How well do first-principles methods describe OsSbSe (P21/c)?

### Density
| source | value | notes |
|---|---|---|
| DFT (PBEsol) | 10.91 g/cm³ | calculated |
| r2SCAN meta-GGA | 10.74 g/cm³ | calculated |
| r2SCAN+rVV10 | 10.84 g/cm³ | calculated |
| expt. | 10.89 g/cm³ | arsenopyrite type, 298 K, X-ray density |